DFT results

## amorphous SiO2 surface with an OH density of 4.1 nm⁻², MoO2Br2 adsorbed on a full inhibitor layer of bis(dimethylamino)dimethylsilane (bound by SiMe2(NMe2)2 + H* → SiC4H12N* + C2H7N; 2.1 per nm²), less one molecule per cell,, A = 1.45 nm² per cell
optB88-vdW//r2SCAN+rVV10 results
remark: not checked against measurements; one patch of a glass that a learned potential made; the reference layer relaxed to a lower form; the slab has a lower form
molecular adsorption energy (negative if bound): -0.77 eV